First-principles data

DFT-PBEsol predicts that delta′-NbN (P63/mmc) (+1.6% biaxial strain in the (0001) plane) has a lattice constant a of 3.005 Å, a lattice constant c of 5.456 Å, a density of 8.322 g/cm³, a mean distance to the nearest neighbour of 2.207 Å, a shortest distance from N to its first shell of neighbours of 2.207 Å and a longest distance from N to its first shell of neighbours of 2.207 Å. Experiment gives unstrained NbN (phase not stated) a density of 8.4 g/cm³ (298 K). Experiment gives unstrained NbN (δ (NbN II), hexagonal, P63/mmc) a = 2.968, c = 5.535 Å (X-ray powder diffraction).
DFT-PBEsol gives Ti2PbBaO6 (Pmm2) (under biaxial strain of -3% in the (001) plane) (remark: doubtful) a hole mass (harmonic mean over directions) of 1.361 m_e.
DFT-PBEsol predicts that ErYZnCd (F-43m) has a volume of 23.6 Å³/atom.
DFT-PBEsol predicts that B5AlSb6 (Cm) has a mean distance from the B site to its 4 nearest neighbours of 2.296 Å.
LAK gives TiBrCl (Imma) a largest spin moment on one atom of 1.742 μB.
DFT-PBEsol gives YNaAsBr (P4/mmm) (under biaxial strain of -1% in the (001) plane) a volume of 24.0 Å³/atom.
DFT (r2SCAN) gives CoPt (Pm-3m) an energy of formation of -0.05 eV/atom. In experiments on CoPt (P4/mmm), the formation enthalpy is -26.8 kJ/mol, or -0.139 eV/atom (ordered).
DFT-PBE predicts that TiAs (titanium arsenide) (P63/mmc) (under uniaxial strain of -1.5% in the [1-100] direction, other dimensions fixed) has a mean distance to the nearest neighbour of 2.552 Å, a shortest distance from Ti to its first shell of neighbours of 2.525 Å and a longest distance from Ti to its first shell of neighbours of 2.640 Å.
r²SCAN+rVV10 predicts that W2Si3C5 (I-4m2) (under biaxial strain of -2% in the (001) plane) (remark: doubtful: the average over energy may be far from the value at the Fermi level itself, and can even change the other way) has a density of states within about 0.2 eV of the Fermi level of 0.347 states/eV per atom.
DFT-PBE gives Ag5CuSb2 (Pmm2) an energy of formation of 0.06 eV/atom.
DFT (r2SCAN) gives Ge3Si8C (Cm) (uniaxial strain ∥ [100]: -1.5%) a longest distance from C to its first shell of neighbours of 2.146 Å and a mean transverse strain of 0.369 %.
rev-vdW-DF2 predicts that Ti2Sn2SSe7 (P3m1) (uniaxial strain ∥ [11-20]: +0.8%) has a calculated band gap of 0.00 eV.
GFN1-xTB (tight binding) gives Ni2PtCoSi4 (Pm) (under biaxial strain of -1% in the (001) plane) (remark: doubtful: it relaxed to a cell whose proportions differ from the given one's by over 8%) a volume of 13.8 Å³/atom.
CHGNet 0.3.0 (machine-learned potential) predicts that ZnO (zinc(II) oxide) (R-3m) (at the lattice parameters of NiO) has a highest zone-centre vibration of the computed cell of 579.6 cm⁻¹.
PET-MAD-S 1.6+D3(BJ) (machine-learned potential) gives AsSbSeTe2 (R3m) (remark: without LO-TO splitting) a top optical phonon of 205 cm-1.
DFT-PBE predicts that a two-dimensional crystal of Ga2Cu2SSe3 (remark: doubtful: the gap is so narrow that the bands may be crossed or inverted) has a calculated band gap of 0.02 eV.